DFT results

We ran SevenNet-l3i5 (machine-learned potential) on LuAl3O6 (lutetium aluminum oxide) [R3] and found that its bulk modulus is 191 GPa.

When La2YLuO6 (lanthanum yttrium lutetium oxide) [Pm] is calculated with MACE-MPA-0 (machine-learned potential), the bulk modulus is 86 GPa.

We ran LDA on face-centered cubic Li and found that its bulk modulus is 15 GPa. Experiment gives Li (Im-3m) a bulk modulus of 11.5 GPa (compressibility).

We ran GGA-PBEsol on Pd [Fm-3m] and found that its bulk modulus is 208 GPa. Experiment gives Pd (Fm-3m) a bulk modulus of 180 GPa (fcc).

We ran r²SCAN on rock salt BaS [Fm-3m] and found that its bulk modulus is 45 GPa. In experiments on it, the bulk modulus is 55.6 GPa.

We ran MACE-MPA-0 (machine-learned potential) on PtPd3SiGe3 [Pm] and found that its bulk modulus is 124 GPa.

When intermetallic WNb3 [P2/m] is calculated with LDA, the bulk modulus is 227 GPa.

We ran MACE-MPA-0 (machine-learned potential) on ordered Al0.5Ga0.5N [R-3m] and found that its bulk modulus is 222 GPa.

We ran GGA-PBE on ordered Ge2.5Si0.5N4 [F-43m] and found that its bulk modulus is 228 GPa.

When Ga3P2As [P3m1] is calculated with LDA, the bulk modulus is 84 GPa.

When Janus SnSSe [P3m1] is calculated with PBE+D3(BJ), the bulk modulus is 36 GPa.

When MgS2 (magnesium sulfide) [C2/m] is calculated with GGA-PBE, the bulk modulus is 55 GPa.